DFT results

r2SCAN+U predicts that Bi6CoO16S2 (C2, #5) has a Co-site μ_spin magnitude (incl. SOC) of 2.51 μ_B and a total spin magnetization with SOC of 3.00 μB per formula unit.